Computed values

r2SCAN molecular dynamics gives the recoil ejection of SiF from the surface of (0001) surface of α-quartz SiO<sub>2</sub>, originally bare and siloxane-terminated, then dosed with 0.7 HF per nm² (COM kick to SiF along the outward normal, 3 Si-O bonds to slab, group's Si at depth 1.52 Å from topmost atom, A<sub>cell</sub> = 1.44 nm², T = 0 K) (remark: not checked against measurements) an estimated residual outward kinetic energy of SiF after escape, for a recoil energy of 23.94 eV of 2.41 eV.